Computed values

monoclinic SrCaYO₃ (strontium calcium yttrium oxide) (C2/m) by r2SCAN => mean atomic volume 14.8 Å³/atom
MoSi2-type Au₂Al, (101)-oriented surface, 6.2 Å thick layer by MS0 (remark: doubtful: it includes the strain energy of another functional's geometry) => γ_surf 1.37 J m⁻²
tetragonal Zr-Ru-Co compound Zr₅RuCo₄ (P4/mmm), (110)-oriented surface, 6.7 Å thick layer by r2SCAN => work function Φ 4.05 eV
RuRhNiAl3 (P4mm), Ga substituting for Al (next to 6 Al, 4 Ni and 4 Ru), 1 in 12 by HSE06 => average DOS within approximately ±0.4 eV of the Fermi level 0.188 states/eV per atom
Sb₂SeTe₂, neutral tellurium on the selenium site in a sheet, 20-atom simulation cell, with respect to the elemental phases by LAK (remark: doubtful: it includes the strain energy of another functional's geometry) => ΔEf 0.15 eV
tetragonal BeHgS₂ (beryllium mercury sulfide) (I4̄2d), silver on the beryllium site, 1 of 8 replaced by PBEsol (remark: doubtful) => net μ_spin per cell 0.302 Bohr magnetons, maximum local spin moment 0.052 Bohr magnetons
cubic Sc-Ru-Ir compound Sc₂RuIr (Fm3̄m), (110)-oriented surface, 9.0 Å thick layer by LDA => work function Φ 4.40 eV
hexagonal Ni₂Mo₃O₈ (nickel molybdenum oxide) (P6₃mc), bismuth on the nickel site (6-fold site), 1 of 4 replaced by TASK (remark: doubtful: the cells may differ in a second way, such as a distortion that only some of them made, so their differences needn't come from the stated change) => maximum local spin moment 1.655 Bohr magnetons